{"formula": "rhombohedral perovskite LAO", "case": "Mn atom occupying an Al lattice site", "xc": "DD-RSH-CAM", "remark": "this charge state isn't settled", "Mn–O nearest-neighbour bond length for charge -1 [Å]": 2.06, "Δr(Mn) from the lattice site, q = -1 [Å]": 0.00}